{"compound": "Bi4GeTe7", "space_group": "P-3m1", "system": "S_{Te} (site 2 of 4), 1 in every 21 substituted", "method": "SevenNet-l3i5 (machine-learned potential)", "remark": "doubtful: it includes the strain energy of another functional's geometry", "ΔE_sub [eV]": -0.01}
{"compound": "FeGeTa", "space_group": "P6_3mc", "system": "Nb_{Ta}, 1 in every 12 substituted", "method": "PBEsol", "ΔE_sub [eV]": -0.14}
{"compound": "CsKSnZn", "space_group": "Amm2", "system": "Ba_{K}, 1 in every 8 substituted", "method": "HSE06", "remark": "doubtful: it includes the strain energy of another functional's geometry", "ΔE_sub [eV]": -0.14}
{"compound": "Hf4Rh3Ru", "space_group": "I4/mmm", "system": "Ta_{Hf}, 1 in every 16 substituted", "method": "MACE-MPA-0 (machine-learned potential)", "ΔE_sub [eV]": 1.25}
{"compound": "ordered Cd0.6Zn0.4S", "space_group": "Cm", "system": "Ga_{Cd} (site 2 of 3), 1 in every 9 substituted", "method": "PBEsol", "remark": "doubtful", "ΔE_sub [eV]": 0.66}
{"compound": "SrAuBi", "space_group": "P63/mmc", "system": "Se substituting for Bi, 1 in 8", "method": "MACE-MPA-0 (machine-learned potential)", "ΔE_sub [eV]": -0.76}
{"compound": "Cu3Se2TaTe2", "space_group": "Cmm2", "system": "Zn_{Cu} (site 2 of 2), 1 in every 12 substituted", "method": "r²SCAN", "ΔE_sub [eV]": 0.91}
{"compound": "BNi3", "space_group": "P1", "system": "Cu_{Ni} (next to 3 B and 10 Ni), 1 in every 24 substituted", "method": "LDA", "remark": "doubtful: it includes the strain energy of another functional's geometry", "ΔE_sub [eV]": 0.44}
{"compound": "Al5TaTi4", "space_group": "P4/mmm", "system": "Ga_{Al} (site 2 of 3), 1 in every 20 substituted", "method": "r2SCAN-L", "remark": "doubtful: it includes the strain energy of another functional's geometry", "ΔE_sub [eV]": 0.10}
{"compound": "AuCa4Mg", "space_group": "F-43m", "system": "In_{Mg}, 1 in every 4 substituted", "method": "BEEF-vdW", "remark": "doubtful: it includes the strain energy of another functional's geometry", "ΔE_sub [eV]": -0.74}
{"compound": "PtSiY", "space_group": "Pnma", "system": "Hf_{Y}, 1 in every 8 substituted", "method": "optB88-vdW", "remark": "doubtful: it includes the strain energy of another functional's geometry", "ΔE_sub [eV]": 0.66}
{"compound": "LuVO4", "space_group": "C2/c", "system": "Sc substituting for Lu, 1 in 4", "method": "vdW-DF-cx", "remark": "doubtful: it includes the strain energy of another functional's geometry", "ΔE_sub [eV]": 0.52}
{"compound": "double perovskite Ba2YSbO6", "space_group": "Fm-3m", "system": "Er substituting for Y, 1 in 4", "method": "r²SCAN", "ΔE_sub [eV]": 0.81}
{"compound": "GeHf2O8Sn", "space_group": "Cmm2", "system": "Ti_{Sn}, 1 in every 4 substituted", "method": "PBEsol", "ΔE_sub [eV]": -4.20}
{"compound": "In2O6SnSr", "space_group": "R3", "system": "Ca_{Sr}, 1 in every 4 substituted", "method": "SevenNet-l3i5+D3(BJ) (machine-learned potential)", "ΔE_sub [eV]": -0.32}
{"compound": "As3Cd2CsMg2", "space_group": "Pmmm", "system": "Al_{Cd}, 1 in every 8 substituted", "method": "HSE06", "remark": "doubtful: it includes the strain energy of another functional's geometry", "ΔE_sub [eV]": 0.28}
{"compound": "Ca2La2Ru", "space_group": "P2/m", "system": "Ni_{Ru}, 1 in every 6 substituted", "method": "r²SCAN", "ΔE_sub [eV]": 0.23}
{"compound": "Ir3La2MnSi4", "space_group": "C222", "system": "Al_{Si} (site 3 of 3), 1 in every 12 substituted", "method": "MACE-MPA-0 (machine-learned potential)", "ΔE_sub [eV]": 0.71}
{"compound": "stannite-type Cu2GeHgS4", "system": "vanadium at the mercury position, 1 in every 5 substituted", "method": "PBEsol", "ΔE_sub [eV]": -0.24}
{"compound": "FeNb2PtSn2", "space_group": "Fdd2", "system": "Tl_{Sn}, 1 in every 8 substituted", "method": "optB88-vdW", "remark": "doubtful: it includes the strain energy of another functional's geometry", "ΔE_sub [eV]": 1.75}
{"compound": "Ge2HfO8Sn", "space_group": "C2/m", "system": "S_{O} (next to 1 Ge, 1 Hf and 1 Sn), 1 in every 24 substituted", "method": "r²SCAN", "remark": "doubtful: the cell isn't fully relaxed", "ΔE_sub [eV]": 5.05}
{"compound": "Ti3SnO8", "space_group": "P2", "system": "Cl substituting for O (site 2 of 4), 1 in 32", "method": "SevenNet-0 (machine-learned potential)", "ΔE_sub [eV]": 2.62}
{"compound": "Ir2NbTiY", "space_group": "I-4m2", "system": "Pt_{Ir}, 1 in every 10 substituted", "method": "r²SCAN", "ΔE_sub [eV]": -0.09}
{"compound": "Mo6NbTaTi", "space_group": "Fmm2", "system": "Hf_{Nb}, 1 in every 4 substituted", "method": "N12", "remark": "doubtful: it includes the strain energy of another functional's geometry", "ΔE_sub [eV]": 0.38}
{"compound": "Ga4InP2Sb3", "space_group": "Cm", "system": "Pb_{Ga} (next to 1 P and 3 Sb), 1 in every 12 substituted", "method": "MACE-MPA-0 (machine-learned potential)", "ΔE_sub [eV]": 1.01}
{"compound": "Pd2Zn7Zr3", "space_group": "C2/m", "system": "W_{Zr} (15-fold site), 1 in every 9 substituted", "method": "vdW-DF2", "remark": "doubtful: it includes the strain energy of another functional's geometry", "ΔE_sub [eV]": 1.31}
{"compound": "AgMgO6Se2", "space_group": "C2/m", "system": "I_{Se}, 1 in every 6 substituted", "method": "r²SCAN", "remark": "doubtful", "ΔE_sub [eV]": 1.51}
{"compound": "As3GaHf2", "space_group": "P-4m2", "system": "Al_{Ga}, 1 in every 8 substituted", "method": "HSE06", "remark": "doubtful: it includes the strain energy of another functional's geometry", "ΔE_sub [eV]": -0.09}
{"compound": "Ag2BaSb2", "space_group": "Cmme", "system": "Ca_{Ba}, 1 in every 6 substituted", "method": "PET-OMat-S (machine-learned potential)", "ΔE_sub [eV]": 0.89}
{"compound": "PtY2Zn3", "space_group": "Pmm2", "system": "In_{Zn} (next to 2 Pt and 1 Zn), 1 in every 24 substituted", "method": "PET-OMat-S (machine-learned potential)", "ΔE_sub [eV]": 0.27}
{"compound": "Mo3ReS4Se4", "space_group": "P3m1", "system": "Te_{Se} (site 3 of 4), 1 in every 12 substituted", "method": "HSE06+D3(BJ)", "ΔE_sub [eV]": 0.81}
{"compound": "BaCaMnTe3", "space_group": "Cmcm", "system": "Bi_{Te} (6-fold site), 1 in every 18 substituted", "method": "r²SCAN", "remark": "not the ground state", "ΔE_sub [eV]": 2.27}